- HgZnS2 [Pm], neutral S-on-Hg antisite (site 1 of 3), 24-atom cell, from the pure elements: DFT-HSE06 (remark: doubtful: it includes the strain energy of another functional's geometry) defect formation enthalpy ΔH_f 1.8 eV
- HfRh6SiP3 [P-6], neutral P vacancy, 33-atom cell, from the pure elements: r2SCAN+SOC (remark: doubtful: it includes the strain energy of another functional's geometry) defect formation enthalpy ΔH_f 3.1 eV
- NiCu5 [Amm2], neutral Cu monovacancy (V(Cu)) (site 3 of 5), 36-atom cell, Ni-rich growth conditions: optB88-vdW (remark: doubtful: it includes the strain energy of another functional's geometry) defect formation enthalpy ΔH_f 0.8 eV
- pyrite-type PdN2, neutral Li interstitial defect (Li(i)), 48-atom cell, Pd-rich growth conditions: rev-vdW-DF2 (remark: doubtful: it includes the strain energy of another functional's geometry) defect formation enthalpy ΔH_f 0.1 eV
- Mo3Ru [Pm-3n], neutral Ru monovacancy (V(Ru)), 32-atom cell, Ru-rich growth conditions: DFT-r2SCAN defect formation enthalpy ΔH_f 3.0 eV
- Pd3In [P63/mmc], neutral In-on-Pd antisite, 24-atom cell, Pd-rich: rev-vdW-DF2 (remark: doubtful: it includes the strain energy of another functional's geometry) defect formation enthalpy ΔH_f 0.9 eV
- Au14CuIn [Amm2], neutral Au monovacancy (V(Au)) (site 1 of 7), 32-atom supercell, referenced to the pure elements: PET-MAD-S 1.6 (machine-learned potential) defect formation enthalpy ΔH_f 0.5 eV
- Ti3WAl2 [P4/mmm], neutral W monovacancy (V(W)), 24-atom supercell, referenced to the pure elements: DFT-PBEsol defect formation enthalpy ΔH_f 2.5 eV
- chalcopyrite CuTlS2, neutral Tl on the S site (Tl(S)), 32-atom supercell, referenced to the pure elements: PBEsol+D3 (remark: doubtful: it includes the strain energy of another functional's geometry) defect formation enthalpy ΔH_f 1.1 eV
- Ba2AgZn3Sn4 [P-4m2], neutral Sn self-interstitial (Sn(i)), 30-atom supercell, referenced to the pure elements: r2SCAN+SOC (remark: doubtful: it includes the strain energy of another functional's geometry) defect formation enthalpy ΔH_f 1.9 eV
- Li2TlBiCl6 [R-3], neutral Tl interstitial, 30-atom cell, from the pure elements: DFT-HSE06 defect formation enthalpy ΔH_f 0.8 eV
- ThIrSi3 [I4mm], neutral H interstitial defect (H(i)), (001) biaxial strain ε = -2% (indexed on the ordered crystal's axes), 25 atoms per cell, elemental reference states: DFT-PBEsol defect formation enthalpy ΔH_f 0.8 eV
- ordered PbS0.75Se0.25 [Pmmm], neutral Pb self-interstitial (Pb(i)), 32-atom supercell, referenced to the pure elements: r2SCAN+rVV10 defect formation enthalpy ΔH_f 2.8 eV
- Zr3Ge [P1], neutral Zr self-interstitial (Zr(i)), 32-atom cell, Zr-rich growth conditions: DFT-PBEsol defect formation enthalpy ΔH_f 3.1 eV
- Ir2Rh9Pt [P4/mmm], neutral Rh monovacancy (V(Rh)) (site 4 of 4), 48-atom supercell, referenced to the pure elements: r2SCAN+SOC (remark: doubtful: it includes the strain energy of another functional's geometry) defect formation enthalpy ΔH_f 1.6 eV
- Y2Ni4CuAs3 [P-4m2], neutral Y self-interstitial (Y(i)), 30-atom supercell, referenced to the pure elements: DFT-HSE06 (remark: doubtful: it includes the strain energy of another functional's geometry) defect formation enthalpy ΔH_f 3.4 eV